Calculated properties

| Crystal | Case | Functional | Indium-115 quadrupole coupling constant eQV_zz/h [MHz] | ∫(ρ↑ − ρ↓) dV over the atom's Voronoi cell [electrons] |
|---|---|---|---|---|
| cubic indium oxide | Ti(In)–C(O) pair, charge +2, spin 1/2, on the In site with 6 O at a mean 2.19 Å, about C1 symmetry, nucleus: In with 5 O at 2.09 to 2.18 Å, 3.5 Å from the atom with the most spin | DD-PBE0 on HSE06 geometries | 312 | 0.004 |